First-principles data

elementary step CHNC* → CH* + CN* on RuAl(110) with mixed Al/Ru termination by RPBE//rev-vdW-DF2 -> reaction barrier measured from the adsorbed reactant 0.48 eV
decomposition of adsorbed SiH₂CH₃ to adsorbed SiHCH₃ and adsorbed H on silicon-terminated HfSi(210) (indexed with b < c < a) by RPBE//rev-vdW-DF2 -> reaction barrier measured from the adsorbed reactant 0.30 eV
CH₃CH(CH₃)OH* → CH₃CH(CH₃)O* + H* on Cp-precovered Ru(0001) (1.9 Cp/nm²), 1.59 nm² cell by optB88-vdW//rev-vdW-DF2 (remark: the same calculation in rev-vdW-DF2 missed its lab check on clean surfaces' barriers) -> reaction barrier measured from the adsorbed reactant 0.59 eV
decomposition Si(CH₃)₂(CHCH₂)* → Si(CH₃)₂* + CH₂CH* on θ-CuAl₂(101) with Al/Cu termination by rev-vdW-DF2 (remark: this method missed its lab check) -> reaction barrier measured from the adsorbed reactant 0.47 eV
loss of one I atom from adsorbed SiI₂OH to the surface, forming SiIOH* and I*, on Si-terminated Mo₅Si₃(110) by optB88-vdW//rev-vdW-DF2 (remark: the same calculation in rev-vdW-DF2 missed its lab check) -> reaction barrier measured from the adsorbed reactant 0.32 eV
the reaction CHCHCHCC* → CCHCHCC* + H* on Ir(100) by r2SCAN+rVV10//rev-vdW-DF2 (remark: the same calculation in rev-vdW-DF2 missed its lab check) -> reaction barrier measured from the adsorbed reactant 1.29 eV
reaction SiH2Cl2* → SiHCl2* + H* on Si-terminated IrSi(011) (axes b < a < c) precovered with 4.4 PF3 per nm², 1.57 nm² cell by optB88-vdW//rev-vdW-DF2 (remark: the same calculation in rev-vdW-DF2 missed its lab check on clean surfaces' barriers) -> reaction barrier measured from the adsorbed reactant 0.68 eV, reverse activation barrier from the separately adsorbed products 0.63 eV, apparent activation energy relative to the gas-phase reactant 0.22 eV, transition-state energy relative to that on the clean surface, both referenced to the gas phase 0.61 eV
splitting of surface-bound SiHF₂ into surface-bound SiF₂ and one hydrogen adatom on the molybdenum/silicon-terminated (110) face of tetragonal MoSi₂ by RPBE//rev-vdW-DF2 (remark: the saddle has no imaginary mode on a rigid slab; the saddle is mainly another motion than the bond's breaking) -> reaction barrier measured from the adsorbed reactant 0.23 eV
dissociation of adsorbed SiIOCH₃ into adsorbed CH₃O and SiI on Si-terminated ZrSi₂(021) (lattice parameters c < a < b) by optB88-vdW//rev-vdW-DF2 (remark: the same calculation in rev-vdW-DF2 missed its lab check) -> reaction barrier measured from the adsorbed reactant 0.58 eV
the reaction AlH(N(CH3)3)* → AlH* + N(CH3)3* on Al/Cu-terminated η2-CuAl(001) (axes b < c < a) by RPBE//rev-vdW-DF2 -> reaction barrier measured from the adsorbed reactant 0.63 eV
the reaction CH2NH* → CH2N* + H* on Sc/Si-terminated ScSi(010) (axes c < a < b) by optB88-vdW//rev-vdW-DF2 (remark: the same calculation in rev-vdW-DF2 missed its lab check) -> reaction barrier measured from the adsorbed reactant 1.07 eV, apparent activation energy relative to the gas-phase reactant -0.73 eV
SiH₂Cl₂(ads) → SiH₂Cl(ads) + Cl(ads) on Si-terminated tetragonal WSi₂(112), CH₃-precovered at 4.8 nm⁻², 1.24 nm² cell by optB88-vdW//rev-vdW-DF2 (remark: the same calculation in rev-vdW-DF2 missed its lab check on clean surfaces' barriers; the barrier may be too high, as the path starts above the reactants' lowest state; the layer rearranges into a higher form than its reference, and a lower one may exist) -> reaction barrier measured from the adsorbed reactant 1.50 eV, apparent activation energy relative to the gas-phase reactant 1.14 eV, transition-state energy relative to that on the clean surface, both referenced to the gas phase 1.11 eV
the reaction CH3CH2OH* → CH2CH2OH* + H* on Rh(111) precovered with 1.3 hfac per nm², 1.57 nm² cell, hfac: hexafluoroacetylacetonate by RPBE//rev-vdW-DF2 -> reaction barrier measured from the adsorbed reactant 0.89 eV, reverse activation barrier from the separately adsorbed products 0.59 eV
the reaction NiCp2* → Ni(Cp)* + (Cp)* on Ni/Si-terminated NiSi(010) (axes b < a < c) by optB88-vdW//rev-vdW-DF2 (remark: the same calculation in rev-vdW-DF2 missed its lab check; the path may rise further; only an estimate, as no saddle converged) -> reaction barrier measured from the adsorbed reactant 1.02 eV, apparent activation energy relative to the gas-phase reactant -1.05 eV
dissociation step *(CH₃)₂NNH₂ → *N(CH₃)₂ + *NH₂ on I/Mo(110) with 5.3 I atoms per nm² already on the surface, 1.12 nm² cell by rev-vdW-DF2 (remark: this method missed its lab check on clean surfaces' barriers; the barrier may be too high, as the path starts above the reactants' lowest state; the layer rearranges into a higher form than its reference, and a lower one may exist) -> reaction barrier measured from the adsorbed reactant 0.77 eV, transition-state energy relative to that on the clean surface, both referenced to the gas phase 1.25 eV
hydrogen transfer from cyclo[CH₂CH₂CH₂CHCH]* to the mixed Si–Ti-terminated C54-TiSi₂(131) surface (axes a < b < c), giving cyclo[CH₂CH₂CHCHCH]* + H* by optB88-vdW//rev-vdW-DF2 (remark: the same calculation in rev-vdW-DF2 missed its lab check) -> reaction barrier measured from the adsorbed reactant 0.58 eV, apparent activation energy relative to the gas-phase reactant -0.68 eV
the reaction CHNH2* → CNH2* + H* on Co/Si-terminated CoSi2(110) by r2SCAN+rVV10//rev-vdW-DF2 (remark: the same calculation in rev-vdW-DF2 missed its lab check) -> reaction barrier measured from the adsorbed reactant 1.03 eV
the reaction Al(C2H5)3* → Al(C2H5)2* + C2H5* on Al/Ni-terminated NiAl(110) precovered with 2.4 acac per nm², 1.64 nm² cell, acac: acetylacetonate by RPBE//rev-vdW-DF2 (remark: the reactant is unbound in this method, so this means little) -> reaction barrier measured from the adsorbed reactant 0.04 eV
the reaction ScCp2Cl* → ScCp2* + Cl* on Al/Sc-terminated Al3Sc(111) precovered with 2.5 (Cp) per nm², 2.03 nm² cell by r2SCAN+rVV10//rev-vdW-DF2 (remark: the same calculation in rev-vdW-DF2 missed its lab check on clean surfaces' barriers; an adsorbed state may be short-lived; the surface itself rearranges) -> reaction barrier measured from the adsorbed reactant 0.84 eV
reaction Hf(N(CH3)2)4(NH)* → Hf(HN(CH3)2)(N(CH3)2)3N* on Hf/N-terminated HfN(100) by RPBE//rev-vdW-DF2 -> reaction barrier measured from the adsorbed reactant 1.62 eV
Si₂Cl₆* → SiCl₂SiCl₃* + Cl* on Co/Si-terminated CoSi(100) with 2.6 Me-amd per nm², 1.56 nm² cell, Me-amd: N,N'-dimethylacetamidinate by optB88-vdW//rev-vdW-DF2 (remark: the same calculation in rev-vdW-DF2 missed its lab check on clean surfaces' barriers; the saddle has no imaginary mode on a rigid slab) -> reaction barrier measured from the adsorbed reactant 0.08 eV, apparent activation energy relative to the gas-phase reactant -1.41 eV
dissociation of adsorbed SiH₂Cl₂ into SiHCl₂* and H* on Si-terminated TaSi₂(101̄2) bearing 3.9 N(CH₃)₂ per nm², 1.53 nm² cell by r2SCAN+rVV10//rev-vdW-DF2 (remark: the same calculation in rev-vdW-DF2 missed its lab check on clean surfaces' barriers; an adsorbed state may be short-lived; it may split as it lands; the layer rearranges into a higher form than its reference, and a lower one may exist; getting through the layer probably has a higher barrier) -> reaction barrier measured from the adsorbed reactant 0.23 eV
CHCHCH–H bond-breaking step CH₂CHCH* → CHCHCH* + H* on Ni-terminated δ-Ni₂Si(100) (b < a < c) with 15.3 Si nm⁻² preadsorbed, 1.05 nm² cell by RPBE//rev-vdW-DF2 (remark: the surface itself rearranges) -> reaction barrier measured from the adsorbed reactant 1.51 eV
reaction AlH3(N(CH3)3)* → AlH2(N(CH3)3)* + H* on Al/Co-terminated CoAl(110) precovered with 14.3 Al per nm², 0.91 nm² cell by optB88-vdW//rev-vdW-DF2 (remark: the same calculation in rev-vdW-DF2 missed its lab check on clean surfaces' barriers; the barrier may be too high, as the path starts above the reactants' lowest state) -> reaction barrier measured from the adsorbed reactant 0.50 eV, apparent activation energy relative to the gas-phase reactant -1.24 eV, transition-state energy relative to that on the clean surface, both referenced to the gas phase 2.00 eV
surface step AlH(acac)* → AlH* + acac* on the Pt(111) surface, acac: acetylacetonate by RPBE//rev-vdW-DF2 (remark: a pose with a barely broken bond is lower; DFT didn't follow the whole path) -> reaction barrier measured from the adsorbed reactant 1.29 eV
SiH₃N(CH₃)₂* → SiH₂N(CH₃)₂* + H* over RuSi(110) in the CsCl structure type, Ru/Si-terminated, carrying 4.1 N(CH₃)₂/nm², 0.97 nm² cell by r2SCAN+rVV10//rev-vdW-DF2 (remark: the same calculation in rev-vdW-DF2 missed its lab check on clean surfaces' barriers; the surface itself rearranges; the layer rearranges into a higher form than its reference, and a lower one may exist; a pose with a barely broken bond is lower; an adsorbed state may be short-lived; an earlier saddle may be higher) -> reaction barrier measured from the adsorbed reactant 0.21 eV
SiH₂I₂(ads) → SiH₂I(ads) + I(ads) on Mo₃Si(110) (Si termination, Cl precoverage 8.9 nm⁻²), 1.35 nm² cell by rev-vdW-DF2 (remark: this method missed its lab check on clean surfaces' barriers; it may split as it lands; the layer rearranges into a higher form than its reference, and a lower one may exist) -> reaction barrier measured from the adsorbed reactant 2.93 eV
surface reaction Ni(CO)₂(a) → Ni(CO)(a) + CO(a) on Si-terminated NiSi₂(111) with Ni preadsorbed at 15.6 atoms nm⁻², 1.15 nm² cell by optB88-vdW//rev-vdW-DF2 (remark: the same calculation in rev-vdW-DF2 missed its lab check on clean surfaces' barriers) -> reaction barrier measured from the adsorbed reactant 0.63 eV, reverse activation barrier from the separately adsorbed products 0.46 eV, transition-state energy relative to that on the clean surface, both referenced to the gas phase -0.65 eV
the reaction Zr(CH3O)(MeCp)2(CH3)* → Zr(MeCp)2(CH3)* + CH3O* on Al-terminated D023-ZrAl3(110) by RPBE//rev-vdW-DF2 (remark: the barrier may be too low, as DFT didn't follow the whole path; the reactant is unbound in this method, so this means little) -> reaction barrier measured from the adsorbed reactant 0.73 eV
step RhCl₃* → RhCl₂* + Cl* on Cl-precovered RhAl(110) (Al/Rh termination, 5.9 Cl nm⁻²), 1.01 nm² cell by RPBE//rev-vdW-DF2 (remark: an adsorbed state may be short-lived; the saddle has no imaginary mode on a rigid slab) -> reaction barrier measured from the adsorbed reactant 0.07 eV